With PBEsol, we obtain for In3Al2P2As3 (R3m) an enthalpy of formation of -0.29 eV per atom.
Calculations on TaMo2WN4 (Amm2) with r2SCAN yield an enthalpy of formation of -0.60 eV per atom.
With rVV10, we obtain for MnFeTe2 (P-4m2) an enthalpy of formation of -0.01 eV per atom.
Calculations on RbLiMgO2 (C2/m) with HSE06 yield an enthalpy of formation of -1.95 eV per atom.